{"formula": "tetragonal Mn₂P", "sg": "I4/mcm", "xc": "PBEsol+DMFT", "largest local d moment surviving at long times in the paramagnet [μB]": 0.759, "largest equal-time local magnetic moment of any d shell [μB]": 2.082, "QP mass enhancement": 1.882}
{"formula": "L12 NiPt3", "sg": "Pm-3m", "xc": "PBEsol+DMFT", "largest local d moment surviving at long times in the paramagnet [μB]": 0.499, "largest equal-time local magnetic moment of any d shell [μB]": 1.075, "QP mass enhancement": 1.768}
{"formula": "trigonal TaVCN", "sg": "P3̄m1", "xc": "PBEsol+DMFT", "largest local d moment surviving at long times in the paramagnet [μB]": 0.495, "largest equal-time local magnetic moment of any d shell [μB]": 1.814, "QP mass enhancement": 1.472}
{"formula": "rhombohedral PdZrF₆", "sg": "R3̄", "xc": "PBEsol+DMFT", "largest local d moment surviving at long times in the paramagnet [μB]": 1.850, "largest equal-time local magnetic moment of any d shell [μB]": 1.889}
{"formula": "Ti2Se3", "sg": "R-3c", "xc": "PBEsol+DMFT", "largest local d moment surviving at long times in the paramagnet [μB]": 0.292, "largest equal-time local magnetic moment of any d shell [μB]": 1.556, "QP mass enhancement": 1.310}
{"formula": "monoclinic SrTiO₃", "sg": "P2₁/m", "xc": "PBEsol+DMFT", "largest local d moment surviving at long times in the paramagnet [μB]": 0.027, "largest equal-time local magnetic moment of any d shell [μB]": 1.198}
{"formula": "orthorhombic TaIrPtNi", "sg": "Pmmm", "xc": "PBEsol+DMFT", "largest local d moment surviving at long times in the paramagnet [μB]": 0.034, "largest equal-time local magnetic moment of any d shell [μB]": 1.032, "QP mass enhancement": 1.109}
{"formula": "orthorhombic Cs₂VI₃F", "sg": "Immm", "case": "uniaxial strain ε = +3% along [010]", "xc": "PBEsol+DMFT", "largest local d moment surviving at long times in the paramagnet [μB]": 2.994, "largest equal-time local magnetic moment of any d shell [μB]": 3.039}